oxygen interstitial (O_i) in a-In-Ga-Zn-O with In:Ga:Zn = 2:1:3, at a site where it rests at charge 0 as a peroxide ion, with O bonded to In at 2.16 Å, In at 2.25 Å, In at 2.29 Å, and O bonded to Zn at 2.07 Å, Zn at 2.10 Å, Fermi level at the conduction band minimum, against ½O2 by HSE06 hybrid DFT (remark: a learned potential made the glass; not checked against measurements, and a related check on crystals missed; a single hole may be bound too weakly; one site in one model; a lower form of another sort isn't counted) => E_form, charge state -1 0.70 eV